Calculated properties

Crystal, Symmetry, Theory, Result
GdPdPb, P-62m, r2SCAN meta-GGA, mean atomic volume 23.1 Å³/atom
NaO8V4, Pm, r2SCAN+U, mean atomic volume 10.5 Å³/atom
EuF6LaRb, P-6, r2SCAN meta-GGA, mean atomic volume 15.8 Å³/atom
MnMoSn4, I422, r2SCAN meta-GGA, enthalpy of formation 0.04 eV/atom